Computed values

Within optB88-vdW//rev-vdW-DF2, the formation of Rh(CH3C(O)CHC(CH2)O)(acac)2* + OH* from Rh(acac)3* + O* over Rh(111) (acac: acetylacetonate) (remark: this method puts whole depositions too far uphill) is found to have a reaction energy (each species adsorbed separately) of -0.79 eV.

the gas-phase ion-pair formation e⁻ + ZnMeI → ZnMe⁺ + I⁻ + e⁻ was studied in r2SCAN-D4//ωB97X-D3(BJ) (remark: not checked against measurements), where its thermochemical threshold energy at 0 K equals 7.90 eV.

Within HSE06 hybrid DFT, a Si dangling bond (backed by three Si) near the interface of SiO2 on Si(001) under 1.5% biaxial tension (0.9 Å into the Si from interface 2) (remark: one site in one model) is found to have a net spin moment (charge state +1) of 0.00 μB, a length of the Si atom's shortest bond, to Si (charge state +1) of 2.336 Å and an intrinsic atomic orbital (IAO) charge of the Si atom (charge state +1) of 0.26 e.

Within PBEsol on rescaled r2SCAN geometries, H bound to the Ti vacancy in Ti2CN in I41/amd, tetragonal (H next to 1 C) (remark: not checked against measurements) is found to have a binding energy of interstitial H to the vacancy (positive if they attract, without zero-point energy) of 1.89 eV and a binding energy of interstitial H to the vacancy (positive if they attract, with zero-point energy from r2SCAN) of 1.95 eV.

gaseous VCl4⁺ (singlet, cation of: vanadium tetrachloride) was studied in ωB97X-D3(BJ), where its zero-point energy equals 0.189 eV, its lowest harmonic wavenumber equals 148 cm-1 and its highest harmonic wavenumber equals 593 cm-1.

Within LAK ΔSCF on r2SCAN geometries, an O atom (of a hydroxyl; neighbours Ga at 1.87 Å (which has 4 O), In at 2.14 Å (6 O); H at 1.022 Å; 1.02 Å from the defect) at interstitial H (charge +1; as a hydroxyl; nearest metals Ga at 2.3 Å, Zn at 2.5 Å, Zn at 2.7 Å, In at 2.8 Å and In at 3.5 Å) in InGaZnO4 quenched into the amorphous state at 270 K ps⁻¹ (remark: a learned potential made the glass; includes a lasting rearrangement of the glass; without the cell's charged background, about 0.2 eV higher per unit of positive charge) is found to have a core-level O 1s binding-energy shift (relative to its element's mean in the defect-free film) of 1.00 eV.

Within r2SCAN meta-GGA, polar orthorhombic (Pca21) Hf0.5Zr0.5O2 with Ti on 6.25% of the cation sites ((111) film at +1% biaxial strain, one quasi-random Hf15Zr15Ti2O64 cell, single domain, axis 1 the long one and 3 along the polarization as counted from fluorite) (remark: not checked against measurements) is found to have an elastic constant C11 of 258 GPa, an elastic constant C22 of 374 GPa, an elastic constant C33 of 374 GPa, an elastic constant C23 of 112 GPa, an elastic constant C13 of 60 GPa and an elastic constant C12 of 89 GPa.

Within ωB97M-V without VV10//ωB97X-D3(BJ), gaseous Mo(C6H6)2 (name: bis(benzene)molybdenum) (remark: not checked against measurements) is found to have a mean static electronic polarizability of 24.9 Å³.

gaseous SnH2(py)⁺ (doublet, cation of: dihydrido(pyridine)tin) was studied in ωB97X-D3(BJ), where its zero-point energy equals 2.853 eV.

A Ga atom (bonded to 5 O; to 4 O without the defect; 2.97 Å from the defect) at an O vacancy holding two H (charge 0; as two H on metals; the missing O was bonded to 2 Ga and 1 Zn; nearest metals Zn at 1.9 Å, Ga at 1.9 Å, Ga at 2.1 Å, Ga at 3.0 Å and Ga at 3.1 Å) in amorphous In-Ga-Zn oxide (In:Ga:Zn = 1:1:4) was studied in r2SCAN meta-GGA (remark: such values missed their lab check; a learned potential made the glass; includes a lasting rearrangement of the glass; the sign means little, as η is near 1), where its quadrupole coupling C_Q of ⁷¹Ga equals 10.0 MHz and its field-gradient asymmetry η equals 0.98.

the [Zr(C2H4NO2)2(OH)2(H2O)] species in an aqueous medium (capped octahedral, singlet, ligand bound by 2 amine N and 2 carboxyl O; ligand, in any protonation state: glycinate) was studied in B3LYP-D4/C-PCM with no outer waters, where its shortest bond length from Zr to the ligand's carboxyl O equals 2.157 Å, its longest bond length from Zr to the ligand's carboxyl O equals 2.195 Å, its bond length from Zr to the ligand's amine N equals 2.393 Å, its shortest bond length from Zr to hydroxide equals 2.017 Å, its longest bond length from Zr to hydroxide equals 2.023 Å and its bond length from Zr to water equals 2.365 Å.

Within ωB97M-V/SMD//B3LYP-D4, the first transition state in the aqueous cleavage of the Ge-H bond of Ge(SiH3)(OH)2-H (a cluster model of SiGe) by OH⁻ (3 further explicit waters, etchant at 1 mol/L, associative path; at this point: Ge-O forms and H transfer) is found to have a Ge-H Wiberg bond order (bond to the leaving group) of 0.90, an intrinsic atomic orbital charge on the central Ge of 1.01 e, an intrinsic atomic orbital charge on the leaving H of -0.12 e and a Ge-O Wiberg bond order (forming bond) of 0.09.

Within ωB97M-V//PBE0-D3(BJ), the gas-phase reaction MoCl4(NCMe)2 + NH3 → MoCl3(NH2)(NCMe)2 + HCl (NCMe: acetonitrile) (remark: not checked against measurements) is found to have a reaction enthalpy at 298 K of 34.3 kJ/mol, a Gibbs energy of reaction at 298 K and 1 bar of 30 kJ/mol, a Gibbs energy of reaction at 500 K and 1 bar of 27 kJ/mol and a Gibbs energy of reaction at 700 K and 1 bar of 23 kJ/mol.

Within PBEsol ΔSCF on r2SCAN+rVV10 geometries, an N atom (bonded to 2 H and N, and to Si of the surface) of intact adsorbed N2H4 on clean NiSi(010) slab (Miller indices referred to the Pnma cell with b shortest) (coverage 0.89 per nm²) (remark: its lab check passed, but had no case like this; the thin slab distorts; the surface is metastable, as it has a lower form; at best metastable, as a reacted form is lower) is found to have a core-level N 1s binding energy (from the Fermi level, calibrated to one measured line) of 401.46 eV.

Within a collision-limit estimate on CCSD(T)//PBE0-D3(BJ), the gas-phase reaction GaCl2(NEtMe) → GaCl2 + NEtMe (remark: not checked against measurements) is found to have a log10 of an upper bound on the high-pressure rate constant in s⁻¹ (200 °C) of -16.1, a log10 of an upper bound on the high-pressure rate constant in s⁻¹ (300 °C) of -9.8 and a log10 of an upper bound on the high-pressure rate constant in s⁻¹ (400 °C) of -5.5.

Within B2GP-PLYP-D3(BJ)//ωB97X-D3(BJ), the gas-phase dissociative ionization e⁻ + C5Me5H → C9H13 (SMILES CC1=C(C)C(C)=C(C)[CH]1) + CH3⁺ + 2 e⁻ (parent molecule: pentamethylcyclopentadiene) (remark: this method's mean absolute error is over its lab check's limit) is found to have a thermochemical threshold energy at 0 K of 12.60 eV.

Within r2SCAN with HSE06 band edges, Sn on Si's site in alpha-quartz SiO2 in P3221 (remark: a charge may not be stable; the host's gap may be too narrow) is found to have a transition level above valence band (0/-1) of 6.11 eV, a transition level below conduction band (0/-1) of 1.68 eV, a transition level above valence band (-1/-2) of 6.26 eV and a transition level below conduction band (-1/-2) of 1.53 eV.

Within HSE06 ΔSCF on r2SCAN+rVV10 geometries, a Cl atom (in Cl2Hf; bonded to Hf; one of 2 alike) of reacted HfCl4 (split into Cl2Hf (on Si) and 2 × Cl (on Si)) on bare Si(100), with buckled dimers (p(2×2)) (coverage 0.85 per nm²) (remark: not checked against measurements; other products may be lower) is found to have a core-level Cl 2p3/2 binding-energy shift (relative to Cl bonded to Hf in gaseous HfCl4) of -2.06 eV.

Within r2SCAN meta-GGA, a Si-on-Hf antisite (Si_{Hf}) in Hf2Si in I4/mcm, tetragonal is found to have a relaxation volume (192-site supercell) of -5.1 Å³, a distance from the defect atom to the nearest Si atom of 2.61 Å and a displacement of the Si defect atom from the center of its site of 0.44 Å.

Within scalar-relativistic LDA, an isolated system of one neutral helium atom and one neutral silver atom (lowest electronic state found, head-on collision, by centre-of-mass energy) (remark: not checked against measurements) is found to have a distance of closest approach (at 1 eV) of 1.625 Å, a distance of closest approach (at 3 eV) of 1.366 Å, a distance of closest approach (at 10 eV) of 1.106 Å, a distance of closest approach (at 30 eV) of 0.875 Å, a distance of closest approach (at 100 eV) of 0.630 Å and a distance of closest approach (at 300 eV) of 0.4433 Å.

A Zn atom (neighbours O at 1.92, 1.94 and 2.09 Å; H at 1.66 Å; nearest metal Ga at 2.80 Å; 1.66 Å from the defect) at an O vacancy holding one H (charge 0; as H on metal; the missing O was bonded to 2 Ga and 1 Zn; nearest metals Ga at 1.7 Å, Ga at 1.8 Å, Zn at 2.0 Å, Ga at 3.5 Å and Zn at 3.6 Å) in non-crystalline In–Ga–Zn oxide with [In]:[Ga]:[Zn] = 1:3:2 was studied in HSE06 on r2SCAN geometries (remark: a learned potential made the glass; this form is never the stable one in HSE06), where its net s spin on the atom (in its PAW sphere) equals 0.003 electrons, its net p spin on the atom (in its PAW sphere) equals 0.008 electrons and its net d spin on the atom (in its PAW sphere) equals 0.013 electrons.

Within r2SCAN meta-GGA, Co impurity at the Sigma 11 (332) symmetric tilt boundary about [1-10] in fcc Cu (substituting for Cu 0.7 Å from the boundary plane, one solute atom per 1.20 nm²) (remark: this method missed its lab check) is found to have a segregation energy from a substitutional site in bulk Cu (negative if bound) of 0.01 eV.

Within unimolecular rate theory on ωB97M-V//PBE0-D3(BJ), gaseous cyclo[CH(SiI3)CHCHCHCH] (10 Pa in 100 Pa of N2) (remark: this method missed its lab check on main-group rates; faster routes may be missing) is found to have a log10 of an upper bound on the total one-step unimolecular decomposition rate in s⁻¹ (100 °C) of -19.8, a log10 of an upper bound on the total one-step unimolecular decomposition rate in s⁻¹ (200 °C) of -11.3, a log10 of an upper bound on the total one-step unimolecular decomposition rate in s⁻¹ (300 °C) of -5.8, a log10 of an upper bound on the total one-step unimolecular decomposition rate in s⁻¹ (400 °C) of -2.0 and a temperature at which an upper bound on the total one-step unimolecular decomposition rate reaches 0.01 s⁻¹ of 400 °C.

A La substitutional on Al (La_{Al}) in AlAs (with the pure elements as reservoirs) was studied in rev-vdW-DF2 with HSE06 band edges (remark: not converged with the cell's size; not checked against measurements), where its formation energy with Fermi level in mid gap equals 0.50 eV and its most stable charge with Fermi level in mid gap equals 0.00 e.